DFT (PBEsol) gives Se grain-boundary diffusion in fcc Ag along the Σ5 (210)[001] symmetric tilt boundary (remark: the same calculation in r2SCAN missed its lab check; may depend on the cell's width) a Se interstitial(cy) migration barrier along [001] of 0.84 eV.